Task: estimate the r²SCAN+rVV10 result for C₂H₆O₂N₄ [P2₁/c, monoclinic].
Answer: average electron effective mass 2.50 m_0

Task: estimate the r²SCAN+rVV10 result for InAlSe₂ [Cm, monoclinic].
Answer: average electron effective mass 0.25 m_0

Q: What does r²SCAN+U give for NaLiFe₂Si₄O₁₂ [C2, monoclinic]?
A: The average electron effective mass is 40.00 m_0.

Q: What does r2SCAN give for KIn(BF₄)₂ [P3̄, trigonal]?
A: The average electron effective mass is 0.90 m_0.

Q: What does r2SCAN give for Cs2AgZn(SCN)5 [Pmn21]?
A: The average electron effective mass is 1.70 m_0.

Q: What does r2SCAN give for Ba₅V₃O₁₂F [P6₃/m, hexagonal]?
A: The average electron effective mass is 14.00 m_0.

Task: estimate the r²SCAN+rVV10 result for KCdScBr₆ [P3̄1c, trigonal].
Answer: average electron effective mass 2.40 m_0

Task: estimate the r2SCAN result for Sm₄O₄Se₃ [Amm2, orthorhombic].
Answer: average electron effective mass 0.25 m_0

Q: What does r2SCAN give for Ba2ZnF6 [P21/c]?
A: The average electron effective mass is 0.54 m_0.

Task: estimate the r2SCAN result for Li₃CaReN₃ [R3̄, rhombohedral].
Answer: average electron effective mass 1.00 m_0

Q: What does r²SCAN+rVV10 give for cesium antimonide (Cs₃Sb) [P6₃/mmc, hexagonal]?
A: The average electron effective mass is 0.23 m_0.

Q: What does r²SCAN+rVV10 give for Cs₂AgBr₃Cl [Amm2, orthorhombic]?
A: The average electron effective mass is 7.40 m_0.

Q: What does r²SCAN+rVV10 give for Cs₂ZnS₂ [Ibam, orthorhombic]?
A: The average electron effective mass is 0.30 m_0.

Task: estimate the r2SCAN result for BaMgTe2O7 [Ama2].
Answer: average electron effective mass 1.10 m_0

Q: What does r2SCAN give for CsErP2O7 [P21/c]?
A: The average electron effective mass is 0.51 m_0.

Task: estimate the r²SCAN+U result for Mg₃₀ZnFeO₃₂ [P4/mmm, tetragonal].
Answer: average electron effective mass 13.00 m_0